Calculated properties

Within HSE06 ΔSCF on r2SCAN+rVV10 geometries, a surface Sn atom (bonded to 5 O, and to Cl of the adsorbate; 1.3 Å below the adsorbate-free surface's top heavy atom) beside reacted SiMe3Cl (split into C3H9Si (on O) and Cl (on Sn)) on pristine (110) facet of rutile-type SnO2 (0.78 nm⁻² coverage) (remark: its lab check passed, but had no case like this; other products may be lower; less sure, as electrons probably drifted into a level that the hole pulls down) is found to have a tin 3d5/2 core-electron binding energy shift (ΔCEBE) from the same level in the substrate of 0.20 eV.
Within r2SCAN ΔSCF on r2SCAN+rVV10 geometries, a Sn atom (in C6H18N3Sn; bonded to 3 N, and to 3 O of the surface) of the adsorbed product of the step O-H* + Sn(NMe2)4 → O-Sn(NMe2)3* + HNMe2 on (-111)-oriented monoclinic HfO2 with a hydroxylated surface holding 2.3 terminal OH, 2.3 bridged OH and 2.3 H2O per square nanometre (0.76 nm⁻² coverage) (remark: not checked against measurements; the product may have lower forms) is found to have a Sn 3d5/2 binding-energy shift from the gas-phase Sn(NMe2)4 reference (Sn bonded to 4 N) of -0.40 eV, an initial-state part of the Sn 3d5/2 shift (relative to Sn bonded to 4 N in gaseous Sn(NMe2)4) of 0.54 eV and a final-state (screening) part of the Sn 3d5/2 shift (relative to Sn bonded to 4 N in gaseous Sn(NMe2)4) of -0.94 eV.
A Sn atom (in C8H26N4Sn; bonded to 4 N, and to Ge of the surface) of reacted Sn(NMe2)4 (turned into C8H26N4Sn (with H2 from the slab, on Ge)) on Si0.5Ge0.5(100), with OH on each dimer's Si and H on its Ge, on alternate sides of the row (coverage 0.82 per nm²) was studied in PBEsol ΔSCF on r2SCAN+rVV10 geometries (remark: not checked against measurements; one random arrangement of the alloy; other products may be lower), where its Sn 3d5/2 binding-energy shift from the gas-phase Sn(NMe2)4 reference (Sn bonded to 4 N) equals -0.88 eV.
Within PBEsol ΔSCF on r2SCAN+rVV10 geometries, a Sn atom (in C6H18N3Sn; bonded to 3 N, and to 2 Al of the surface) of reacted Sn(NMe2)4 (split into C6H18N3Sn (on Al) and C2H6N (on Al)) on clean (111) surface of aluminum (0.91 nm⁻² coverage) (remark: not checked against measurements; other products may be lower) is found to have a core-level Sn 3d5/2 binding-energy shift (relative to Sn bonded to 4 N in gaseous Sn(NMe2)4, after adding the adsorbate-free surface's work function) of -2.28 eV.